First-principles data

According to transition-state theory on HSE06-D3(BJ)//r2SCAN+rVV10, the etch step (*O)SiF3 + HBr(g) → *OH + SiBrF3(g) (HBr breaking the last Si-O back bond; once the site has reacted with 2 HF) on α-cristobalite SiO2(101) with 4.9 single silanols per nm² (1.63 nm² cell) (remark: r2SCAN+rVV10 missed its lab check on barriers; a higher saddle may lie on the way; the saddle covers only a later part of the step) has a log10 of the rate constant of crossing the barrier in s⁻¹ (from the adsorbed state, 25 °C) of -10.1, a log10 of the rate constant of crossing the barrier in s⁻¹ (from the adsorbed state, 250 °C) of -0.1 and a log10 of the rate constant of crossing the barrier in s⁻¹ (from the adsorbed state, 600 °C) of 5.2.
According to transition-state theory on r2SCAN+rVV10, the reaction GeH3Cl(g) → GeH3* + Cl* (dissociative adsorption; GeH3 goes to the Si rest atom and Cl to the Si adatom) at an adatom and the nearest rest atom (bare Si and bare Si) on clean Si(111)-(2×2) adatom reconstruction (1.54 nm² supercell) (remark: this method missed its lab check on barriers) has a log10 of the rate constant of crossing the barrier in s⁻¹ (from the adsorbed state, 800 °C) of 10.4.
At the transition-state theory on rev-vdW-DF2//r2SCAN+rVV10 level, the etch step (*N)SiF3 + HF(g) + HF(g) → *NH + HF(g) + SiF4(g) (HF breaking the last Si-N back bond, with a second HF as the proton's relay; once the site has reacted with 2 HF) on β-Si3N4(0001) with 6.0 × 10¹⁴ F/cm² and 6.0 × 10¹⁴ NH/cm² (cell area 1.50 nm²) (remark: r2SCAN+rVV10 missed its lab check on barriers) shows a log10 of the rate constant of crossing the barrier in s⁻¹ (from the adsorbed state, 25 °C) of -7.1, a log10 of the rate constant of crossing the barrier in s⁻¹ (from the adsorbed state, 250 °C) of 0.5 and a log10 of the rate constant of crossing the barrier in s⁻¹ (from the adsorbed state, 600 °C) of 4.4.
At the transition-state theory on HSE06-D3(BJ)//r2SCAN+rVV10 level, the reaction O-H* + O-Mg(OH)* → (O)2Mg* + H2O (condensation; following O-H* + MgCp2 → O-Mg(C5H5)* + CpH and then O-Mg(C5H5)* + H2O → O-Mg(OH)* + CpH; the grafted Mg is bonded to two O and one OH of the surface) on hydroxylated monoclinic HfO2(-111) surface bearing 2.3 terminal OH and 2.3 bridging OH per nm² (cell area 1.31 nm²) (remark: not checked against measurements; the products lie above the transition state) shows a log10 of the rate constant of crossing the barrier in s⁻¹ (100 °C) of -4.4, a log10 of the rate constant of crossing the barrier in s⁻¹ (200 °C) of -0.6, a log10 of the rate constant of crossing the barrier in s⁻¹ (300 °C) of 1.9 and a log10 of the rate constant of crossing the barrier in s⁻¹ (400 °C) of 3.6.
At the transition-state theory on r2SCAN+rVV10 level, the etch step (*Ge)SiH(OH)2 → *GeH + Si(OH)2(g) (Si(OH)2 leaving) on Ge(111):H (1 H per top Ge) (cell area 1.25 nm²) (remark: this method missed its lab check on barriers; the group first parts from its back bond) shows a log10 of the rate constant of crossing the barrier in s⁻¹ (25 °C) of -23.7, a log10 of the rate constant of crossing the barrier in s⁻¹ (250 °C) of -7.9 and a log10 of the rate constant of crossing the barrier in s⁻¹ (600 °C) of 0.5.
At the transition-state theory on rev-vdW-DF2//r2SCAN+rVV10 level, the reaction O-H* + AlCl3 → O-AlCl2* + HCl (first ligand exchange) on chlorinated α-Al2O3(0001), with 5.1 terminal Cl and 5.1 bridging OH per nm² (1.37 nm² cell) (remark: r2SCAN+rVV10 missed its lab check on barriers; a higher saddle may lie on the way) shows a log10 of the rate constant of crossing the barrier in s⁻¹ (from the adsorbed state, 300 °C) of -2.6 and a log10 of the rate constant of crossing the barrier in s⁻¹ (from the adsorbed state, 400 °C) of -0.5.
At the transition-state theory on r2SCAN+rVV10 level, the reaction O-H* + Ti(NMe2)4 → O-Ti(NMe2)3* + HNMe2 (first ligand exchange) on hydroxylated bixbyite Y2O3(111) with 3.1×10¹⁴ cm⁻² bridging OH groups (1.94 nm² supercell) (remark: this method missed its lab check on barriers; a higher saddle may lie on the way; other bonds change too) shows a log10 of the rate constant of crossing the barrier in s⁻¹ (from the adsorbed state, 100 °C) of -1.2, a log10 of the rate constant of crossing the barrier in s⁻¹ (from the adsorbed state, 200 °C) of 1.8, a log10 of the rate constant of crossing the barrier in s⁻¹ (from the adsorbed state, 300 °C) of 3.8 and a log10 of the rate constant of crossing the barrier in s⁻¹ (from the adsorbed state, 400 °C) of 5.2.
At the transition-state theory on HSE06-D3(BJ)//r2SCAN+rVV10 level, the reaction O-SiH(NMe2)2* + H2O → O-SiH(NMe2)(OH)* + HNMe2 (co-reactant's ligand exchange; following O-H* + SiH(NMe2)3 → O-SiH(NMe2)2* + HNMe2; the grafted Si is bonded to one O of the surface) on amorphous InGaZnO4 with 6.9 OH per nm² (1.16 nm² cell) (remark: r2SCAN+rVV10 missed its lab check on barriers; a higher saddle may lie on the way; one patch of a glass that a learned potential made) shows a log10 of the rate constant of crossing the barrier in s⁻¹ (from the adsorbed state, 300 °C) of 5.4 and a log10 of the rate constant of crossing the barrier in s⁻¹ (from the adsorbed state, 400 °C) of 6.5.
According to transition-state theory on r2SCAN+rVV10, the reaction N-GaMe2* + NH3 + NH3 → N-GaMe(NH2)* + CH4 + NH3 (co-reactant's ligand exchange; following N-H* + GaMe3 → N-GaMe2* + CH4; the grafted Ga is bonded to one N and one NH2 of the surface) on (10-10)-oriented GaN functionalized with a single NH2 at every surface Ga site and a single H at every surface N site (cell area 0.99 nm²) (remark: this method missed its lab check on barriers; a higher saddle may lie on the way; a lower path may exist) has a log10 of the rate constant of crossing the barrier in s⁻¹ (from the adsorbed state, 100 °C) of -19.0, a log10 of the rate constant of crossing the barrier in s⁻¹ (from the adsorbed state, 200 °C) of -12.6, a log10 of the rate constant of crossing the barrier in s⁻¹ (from the adsorbed state, 300 °C) of -8.5 and a log10 of the rate constant of crossing the barrier in s⁻¹ (from the adsorbed state, 400 °C) of -5.6.
According to transition-state theory on RPBE//r2SCAN+rVV10, the etch step *PdBr + *Br → PdBr2(g) (the Pd is an adatom, and takes Br from the terrace) on Pd(111) with a terrace Br coverage of 1.0 nm⁻² (1.05 nm² supercell) (remark: not checked against measurements; a higher saddle may lie on the way; another form of the site takes a further ligand with no barrier; its electronic state is in doubt; the products lie above the transition state; the saddle may be that of another motion) has a log10 of the rate constant of crossing the barrier in s⁻¹ (25 °C) of 10.4, a log10 of the rate constant of crossing the barrier in s⁻¹ (250 °C) of 11.2 and a log10 of the rate constant of crossing the barrier in s⁻¹ (600 °C) of 11.7.
At the transition-state theory on rev-vdW-DF2//r2SCAN+rVV10 level, the ligand transfer O* + Hacnac → O-H* + acnac* (acnac = 4-iminopent-2-en-2-olate), which hands acnac to a top Mg atom (originally bonded to 5 O) on clean MgO(100) (1.41 nm² supercell) (remark: not checked against measurements; the ligand ends on another atom) shows a log10 of the rate constant of crossing the barrier in s⁻¹ (from the adsorbed state, 150 °C) of 9.8, a log10 of the rate constant of crossing the barrier in s⁻¹ (from the adsorbed state, 250 °C) of 10.4 and a log10 of the rate constant of crossing the barrier in s⁻¹ (from the adsorbed state, 350 °C) of 10.8.
According to transition-state theory on RPBE//r2SCAN+rVV10, the reaction SiH3* + H* → SiH4(g) (recombinative desorption) at an adatom and the nearest rest atom (N-SiH3 and Al-H) on otherwise H-covered AlN(0001)-2×2 with N adatoms (1.00 nm² cell) (remark: r2SCAN+rVV10 missed its lab check on barriers; the products lie above the transition state) has a log10 of the rate constant of crossing the barrier in s⁻¹ (1100 °C) of 2.4, a log10 of the rate constant of crossing the barrier in s⁻¹ (1350 °C) of 3.9 and a log10 of the rate constant of crossing the barrier in s⁻¹ (1600 °C) of 5.1.
According to transition-state theory on HSE06-D3(BJ)//r2SCAN+rVV10, the etch step (*NH)2(*O)SiF + HCl(g) → (*NH)(*O)SiClF + *NH2 (HCl breaking the Si-N back bond) on amorphous Si2N2O terminated with 1.7 NH2, 3.4 OH and 3.4 NH groups per nm² (Si center with initial d(Si–F) = 1.59 Å, d(Si–O) = 1.64 Å and d(Si–N) = 1.69, 1.71 Å, breaking the 1.71 Å bond, cell area 1.18 nm²) (remark: r2SCAN+rVV10 missed its lab check on barriers; a higher saddle may lie on the way; a proton is already shared or passed in the adsorbed state; its edge-sharing tetrahedra may be unusually reactive; one patch of a glass that a learned potential made; one site of one small amorphous model; the saddle covers only a later part of the step; the surface is metastable, as it has a lower form) has a log10 of the rate constant of crossing the barrier in s⁻¹ (from the adsorbed state, 25 °C) of -5.9, a log10 of the rate constant of crossing the barrier in s⁻¹ (from the adsorbed state, 250 °C) of 2.1 and a log10 of the rate constant of crossing the barrier in s⁻¹ (from the adsorbed state, 600 °C) of 6.2.
According to transition-state theory on rev-vdW-DF2//r2SCAN+rVV10, the reaction PH3(g) → PH2* + H* (dissociative adsorption; PH2 goes to the In atom and H to the As atom) at two bonded surface atoms (bare In and bare As) on clean GaAs(110) surface (1.35 nm² supercell) (remark: r2SCAN+rVV10 missed its lab check on barriers; the adsorbed state is at another site) has a log10 of the rate constant of crossing the barrier in s⁻¹ (from the adsorbed state, 400 °C) of 2.2, a log10 of the rate constant of crossing the barrier in s⁻¹ (from the adsorbed state, 550 °C) of 4.1 and a log10 of the rate constant of crossing the barrier in s⁻¹ (from the adsorbed state, 700 °C) of 5.4.
According to transition-state theory on rev-vdW-DF2//r2SCAN+rVV10, the reaction AsH2C(CH3)3(g) + CH3* → AsHC(CH3)3* + CH4(g) (exchange with a surface group; the molecule's H atom bonds to the surface group's C atom, and the rest of the molecule stays on the surface) at a surface Ga atom on otherwise adsorbate-free GaAs(110) surface (H adsorbed on a neighbouring As atom, 1.35 nm² slab cell) (remark: not checked against measurements) has a log10 of the rate constant of crossing the barrier in s⁻¹ (from the adsorbed state, 400 °C) of 4.1, a log10 of the rate constant of crossing the barrier in s⁻¹ (from the adsorbed state, 550 °C) of 5.6 and a log10 of the rate constant of crossing the barrier in s⁻¹ (from the adsorbed state, 700 °C) of 6.7.
At the transition-state theory on rev-vdW-DF2//r2SCAN+rVV10 level, the reaction N-Ti(NEtMe)3* + NH3 → N-Ti(NH2)(NEtMe)2* + HNEtMe (co-reactant's ligand exchange; following N-H* + Ti(NEtMe)4 → N-Ti(NEtMe)3* + HNEtMe; the grafted Ti is bonded to one N of the surface) on TiN(111), with a full layer of NH in the places of the next N (0.93 nm² cell) (remark: r2SCAN+rVV10 missed its lab check on barriers; a lower path may exist) shows a log10 of the rate constant of crossing the barrier in s⁻¹ (from the adsorbed state, 300 °C) of -4.3 and a log10 of the rate constant of crossing the barrier in s⁻¹ (from the adsorbed state, 400 °C) of -2.1.
According to transition-state theory on ωB97M-V//r2SCAN+rVV10, the ligand transfer F* + GaCl3 → Cl* + GaFCl2, which hands Cl to a top La atom (originally bonded to 9 F) on LaF3 (0001) surface (1.33 nm² supercell) (remark: r2SCAN+rVV10 missed its lab check on barriers; a higher saddle may lie on the way; a lower path may exist; the products lie above the transition state) has a log10 of the rate constant of crossing the barrier in s⁻¹ (from the adsorbed state, 150 °C) of -0.8, a log10 of the rate constant of crossing the barrier in s⁻¹ (from the adsorbed state, 250 °C) of 1.7 and a log10 of the rate constant of crossing the barrier in s⁻¹ (from the adsorbed state, 350 °C) of 3.4.
According to transition-state theory on r2SCAN+rVV10, the reaction PH3(g) → PH2* + H* (dissociative adsorption; PH2 goes to the B atom and H to the Ge atom) at the two atoms of one dimer (bare Ge and bare B) on 2×1-reconstructed clean Ge(001) (2.56 nm² supercell) (remark: this method missed its lab check on barriers) has a log10 of the rate constant of crossing the barrier in s⁻¹ (from the adsorbed state, 300 °C) of 5.8, a log10 of the rate constant of crossing the barrier in s⁻¹ (from the adsorbed state, 400 °C) of 6.9 and a log10 of the rate constant of crossing the barrier in s⁻¹ (from the adsorbed state, 500 °C) of 7.7.
According to transition-state theory on rev-vdW-DF2//r2SCAN+rVV10, the reaction CH3* + H* → CH4(g) (recombinative desorption) at two top atoms that face each other across a trough (Si-CH3 and Ge-H) on otherwise H-passivated Si(110) surface (cell area 1.25 nm²) (remark: r2SCAN+rVV10 missed its lab check on barriers) has a log10 of the rate constant of crossing the barrier in s⁻¹ (from the start of the path, 400 °C) of -4.4, a log10 of the rate constant of crossing the barrier in s⁻¹ (from the start of the path, 600 °C) of -0.4, a log10 of the rate constant of crossing the barrier in s⁻¹ (from the start of the path, 800 °C) of 2.1 and a log10 of the rate constant of crossing the barrier in s⁻¹ (from the start of the path, 1000 °C) of 3.9.
According to transition-state theory on rev-vdW-DF2//r2SCAN+rVV10, the reaction AsH2* → AsH* + H* (decomposition of an adsorbed fragment; the group's H moves to a surface As atom that is three or more bonds from its site) at two bonded surface atoms (Al-AsH2 and As-H) on otherwise adsorbate-free AlAs(110) surface (1.36 nm² supercell) (remark: r2SCAN+rVV10 missed its lab check on barriers; a lower path may exist) has a log10 of the rate constant of crossing the barrier in s⁻¹ (400 °C) of 2.7, a log10 of the rate constant of crossing the barrier in s⁻¹ (550 °C) of 4.5 and a log10 of the rate constant of crossing the barrier in s⁻¹ (700 °C) of 5.7.
At the transition-state theory on rev-vdW-DF2//r2SCAN+rVV10 level, the reaction O-SnBr3* + H2O → O-SnBr2(OH)* + HBr (co-reactant's ligand exchange; following O-H* + SnBr4 → O-SnBr3* + HBr; the grafted Sn is bonded to one O and one OH of the surface) on rutile SnO2(110), hydroxylated with 4.7 terminal OH/nm² and 4.7 bridging OH/nm² (1.29 nm² supercell) (remark: r2SCAN+rVV10 missed its lab check on barriers; sensitive to the slab's thickness; the products lie above the transition state) shows a log10 of the rate constant of crossing the barrier in s⁻¹ (from the adsorbed state, 300 °C) of 5.4 and a log10 of the rate constant of crossing the barrier in s⁻¹ (from the adsorbed state, 400 °C) of 6.5.
At the transition-state theory on RPBE//r2SCAN+rVV10 level, the reaction S (adatom) + Si (top layer) → S (top layer) + Si (adatom) (an adatom's exchange into the top layer) on clean Si0.5Ge0.5(001)-2×1, strained to the lattice of Si (−2.0%) (2.36 nm² cell) (remark: not checked against measurements; its electronic state is in doubt; one random arrangement of the alloy) shows a log10 of the rate constant of crossing the barrier in s⁻¹ (400 °C) of 1.4, a log10 of the rate constant of crossing the barrier in s⁻¹ (600 °C) of 4.1, a log10 of the rate constant of crossing the barrier in s⁻¹ (800 °C) of 5.8 and a log10 of the rate constant of crossing the barrier in s⁻¹ (1000 °C) of 6.9.